Q: What does r²SCAN give for ScCu4In in F-43m?
A: The volume is 14.4 Å³ per atom.

Q: What does HSE06 give for rhombohedral VI₂ (vanadium diiodide) in R3̄m?
A: The calculated band gap is 3.61 eV.

Task: estimate the HSE06 result for monoclinic HfTl₂S₃ in P2₁/m.
Answer: calculated least direct gap 1.69 eV

Q: What does rev-vdW-DF2 give for cubic ReWP in F4̄3m?
A: The density is 13.37 g/cm³, the energy above competing phases is 461 meV/atom and the states at Fermi level is 0.19 per eV per atom.